Within r2SCAN, the Sc-Ti-Pd compound ScTi2Pd3 in Cmmm is found to have an on-site magnetic moment m_Sc of -0.08 μB. K4NaZn3F12 (potassium sodium zinc fluoride) in Im-3m was studied in r2SCAN, where its on-site magnetic moment m_Zn equals 0.13 μB. Within r2SCAN+rVV10, C2H7GdO8S in P-1 is found to have an on-site magnetic moment m_Gd of 6.89 μB. Within r2SCAN, the Y-Sc-In compound Y4ScIn2 in R-3m is found to have an on-site magnetic moment m_Sc of 0.69 μB and an on-site magnetic moment m_In of -0.07 μB. Within r2SCAN, the La-Pd-Ag compound La6PdAg2 in Amm2 is found to have an on-site magnetic moment m_Ag of 0.04 μB. Rb2PuHCl6 in P-1 was studied in r2SCAN+rVV10, where its on-site magnetic moment m_Pu equals 4.70 μB. NaSnMoF6 in P-31c was studied in r2SCAN+U, where its on-site magnetic moment m_Mo equals 1.76 μB. CrMnRhSi in F-43m was studied in r2SCAN, where its on-site magnetic moment m_Cr equals -2.03 μB, its on-site magnetic moment m_Mn equals 3.58 μB, its on-site magnetic moment m_Rh equals 0.41 μB and its on-site magnetic moment m_Si equals 0.07 μB. Rb3NpO4 (rubidium neptunium oxide) in P2/c was studied in r2SCAN+U, where its on-site magnetic moment m_Np equals 1.81 μB. the Sc-Fe-Cu compound Sc5Fe2Cu in I4/mcm was studied in r2SCAN, where its on-site magnetic moment m_Fe equals 2.23 μB and its on-site magnetic moment m_Cu equals -0.03 μB. Within r2SCAN+U, CsAg2CeCl6 (cesium silver cerium chloride) in R-3 is found to have an on-site magnetic moment m_Ce of 0.99 μB. TlSrCrF6 in Imma was studied in r2SCAN+U, where its on-site magnetic moment m_Cr equals 2.39 μB.